Computed values

compound; space group; functional; ε∞ (r2SCAN)
Dy9Al5S21 (dysprosium aluminum sulfide); R3, no. 146; r²SCAN; 6.27
Rb3AlO3 (rubidium aluminum oxide); C2/m, no. 12; r²SCAN; 2.77